Task: estimate the DFT-LDA result for a C atom occupying a S lattice site (CS) (site 4 of 4) in trigonal Ta₂CuS₄ (space group P3m1) (1 out of 16) (remark: doubtful: it includes the strain energy of another functional's geometry).
Answer: substitution energy 4.4 eV

Q: What does DFT (PBEsol) give for a (112̄0) slab of hexagonal TaSn₂ (space group P6₂22) (film thickness 11.6 Å)?
A: The E_vac − E_F is 4.2 eV.

Task: estimate the r2SCAN+SOC result for neutral Zn on the Hg site (ZnHg) (site 1 of 3) in orthorhombic CdHg₃ZnSe₅ (space group Imm2) (30-site supercell, all Δμ = 0 relative to the elemental phases) (remark: doubtful: it includes the strain energy of another functional's geometry).
Answer: defect formation energy -1.0 eV

Task: estimate the M06-SX result for triclinic MgCd₇S₄Se₄ (space group P1).
Answer: calculated largest energy gap near the Fermi level 2.089 eV and calculated energy of the lowest unoccupied state relative to the highest occupied state 2.089 eV

Task: estimate the r2SCAN+rVV10 result for triclinic MnSnSe₄ (space group P1̄).
Answer: bulk modulus K 34 GPa

Q: What does hybrid DFT (HSE06) give for a neutral vacant Au site (VAu) in tetragonal ZrAuAl₂ (space group P4/mmm) (32-site supercell, all Δμ = 0 relative to the elemental phases) (remark: doubtful: it includes the strain energy of another functional's geometry)?
A: The defect formation energy is 2.5 eV.

Task: estimate the DFT-LDA result for tetragonal Cs₂AlHF₄ (space group P4/mmm).
Answer: cell volume per atom 18 Å3/atom

Task: estimate the hybrid DFT (HSE06) result for triclinic PdSi₇O₁₆ (space group P1) (two widely spaced dopants).
Answer: calculated largest energy gap near the Fermi level 2.173 eV, calculated energy of the lowest unoccupied state relative to the highest occupied state 1.966 eV, net spin magnetization integrated over the cell 4 Bohr magnetons and maximum local spin moment 0.787 Bohr magnetons

Task: estimate the r2SCAN+D3(BJ) result for a Cl atom occupying a B lattice site (ClB) in tetragonal Nb₃Ru₅B₂ (space group P4/mbm) (1 out of 8).
Answer: substitution energy 5.5 eV

Q: What does DFT (r2SCAN) give for tetragonal HfTiGe (space group I4/mmm)?
A: The near-Fermi-level density of states (DOS, window half-width ≈ 0.2 eV) is 0.841 states/eV per atom.

Q: What does optB88-vdW give for a (101) slab of tetragonal MgV₂Rh₃ (space group P4/mmm) (film thickness 10.9 Å)?
A: The near-Fermi-level density of states (DOS, window half-width ≈ 0.2 eV) is 0.911 states/eV per atom.

Q: What does DFT-LDA give for monoclinic ZrTi₃Te₁₂ (space group Cm) (remark: doubtful: it includes the strain energy of another functional's geometry)?
A: The enthalpy of mixing ΔH_mix from the P21/m end members ZrTe₃ and TiTe₃ is 6.580 meV atom⁻¹.

Task: estimate the DFT (r2SCAN) result for a Pb atom occupying a Sn lattice site (PbSn) in tetragonal MgGa₂SnN₄ (space group I4̄2m) (1 out of 4).
Answer: substitution energy 2.0 eV

Task: estimate the hybrid DFT (HSE06) result for the (100) surface of TaPt4 (space group I4/m) (12.5 Å film).
Answer: near-Fermi-level density of states (DOS, window half-width ≈ 0.2 eV) 0.463 states/eV per atom

Q: What does PET-OMat-S (machine-learned potential) give for a Ge atom occupying a Ni lattice site (GeNi) in tetragonal FePt₂Ni (space group P4/mmm) (1 out of 8)?
A: The substitution energy is -0.1 eV.

Q: What does hybrid DFT (HSE06) give for the (11-20) surface of NbTi2C3 (space group P-3m1) (9.2 Å film)?
A: The calculated band gap E_g is 0.0 eV.